First-principles data

tetragonal selenium (Se) in #139
functional: LDA
density of states within about 0.4 eV of the Fermi level: 0.618 states/eV per atom

monoclinic Al$_{2}$Cd$_{4}$NO$_{4}$P in #8
functional: r2SCAN
density: 5.527 g/cm³
mean distance to the nearest neighbour: 1.987 Å
lattice constant a: 6.186 Å
lattice constant b: 10.16 Å
lattice constant c: 5.865 Å
β of the conventional cell: 93.21 °

MgZn3S2Se2 in R3m
functional: r²SCAN+SOC
density of states within about 0.2 eV of the Fermi level: 0.041 states/eV per atom

WSeTe in P-3m1
functional: rVV10
volume: 24.0 Å³/atom